Simulation summary

We ran rev-vdW-DF2 on the breakup of surface-bound SiBrCl into an adsorbed SiCl fragment and one bromine adatom on the scandium/silicon-terminated (010) face of ScSi (c the shortest axis, b the longest) (remark: the saddle is mainly another motion than the bond's breaking) and found that its silicon-bromine distance in the activated complex (bond being broken) is 2.77 Å, its magnitude of the imaginary frequency at the transition state in the rigid-slab approximation is 12 cm⁻¹, its net QTAIM charge on the adsorbate in the transition state is -1.48 e and its ΔZPE‡ (forward) is 0.00 eV.